DFT results

4H-silicon carbide, vanadium replacing silicon neighboring boron replacing carbon, 4H polytype, charge -1, spin 1/2, on the quasi-cubic site of C and the quasi-cubic site of Si, about Cs symmetry, nucleus: V with 3 C at 1.97 to 1.98 Å and 1 B at 2.00 Å, part of the defect and with the most spin; DFT-HSE06 (remark: not checked against measurements; a mean over unlike nuclei or directions; sensitive to the k-mesh); quadrupole coupling eQVzz/h of ⁵¹V: -6.89 MHz; field-gradient asymmetry η: 0.37